[DFT-HSE06] hexagonal GaN, substitutional Mn on the Ga site neighboring an interstitial F atom, charge -1, spin 2, about Cs symmetry, nucleus: Ga with 4 N at 1.89 to 1.96 Å, 3.23 Å from the atom with the most spin, mean of 2 alike (remark: the isotropic part lacks core polarization): ⁶⁹Ga principal hyperfine coupling constant (smallest in magnitude) = 7.69 MHz, middle principal value of A(⁶⁹Ga) by magnitude = 8.53 MHz, principal value of A(⁶⁹Ga) with the greatest magnitude = 10.3 MHz